First-principles data

formula & space group & case & functional & result \\
\hline
BaNi$_2$PAs & I4mm, #107 & +0.5% biaxial strain in the (001) plane & PET-MAD-S 1.6 (machine-learned potential) & energy relative to the unstrained structure 0.309 meV/atom; mean in-plane stress (negative in compression) 0.520 GPa \\
LiBeP & P4/nmm, #129 & +0.5% biaxial strain in the (001) plane & PBEsol & energy relative to the unstrained structure 0.322 meV/atom; mean in-plane stress (negative in compression) 0.859 GPa \\
SnGe$_5$Se$_6$ & Pm, #6 & +1% biaxial strain in the (001) plane & PBEsol & energy relative to the unstrained structure 1.847 meV/atom; mean in-plane stress (negative in compression) 1.264 GPa \\
CdCl2 & R-3m & +1.5% shear strain between [1-100] and [0001] & rev-vdW-DF2 & energy relative to the unstrained structure 0.124 meV/atom; shear stress τ 0.098 GPa \\
HfZrTi2O8 & Pm & +2% uniaxial strain along [001] & MACE-MPA-0+D3(BJ) (machine-learned potential) & energy relative to the unstrained structure 1.024 meV/atom; uniaxial stress (tension positive) 0.880 GPa \\
MoSSe & P3m1, #156 & +1% biaxial strain in the (0001) plane, other dimensions held & PET-OMat-S+D3(BJ) (machine-learned potential) & energy relative to the unstrained structure 2.795 meV/atom; mean in-plane stress (negative in compression) 2.364 GPa \\
tetragonal VIr & - & +0.75% biaxial strain in the (001) plane & PET-OMat-S (machine-learned potential) & energy relative to the unstrained structure 1.765 meV/atom; mean in-plane stress (negative in compression) 2.749 GPa \\
GeSi$_2$ & P3m1, #156 & -1.6% biaxial strain in the (11-20) plane & Tersoff (force field) & energy relative to the unstrained structure 6.660 meV/atom; mean in-plane stress (negative in compression) -3.261 GPa \\
rubidium auride & Pm-3m, #221 & -4.5% biaxial strain in the (001) plane & MACE-MPA-0 (machine-learned potential) & energy relative to the unstrained structure 11.40 meV/atom; mean in-plane stress (negative in compression) -1.169 GPa \\
Cs$_2$CuInBr$_6$ & I4/mmm, #139 & +1.5% biaxial strain in the (110) plane & PET-OMat-S (machine-learned potential) & energy relative to the unstrained structure 1.305 meV/atom; mean in-plane stress (negative in compression) 0.377 GPa \\
Sn$_2$Sb$_2$Te$_5$ & R3m, #160 & -1% biaxial strain in the (0001) plane & r2SCAN+rVV10 & energy relative to the unstrained structure 1.321 meV/atom; mean in-plane stress (negative in compression) -0.665 GPa \\
MgCdSn2O6 & R3 & +1% biaxial strain in the (0001) plane & SevenNet-0+D3(BJ) (machine-learned potential) & energy relative to the unstrained structure 2.175 meV/atom; mean in-plane stress (negative in compression) 2.818 GPa \\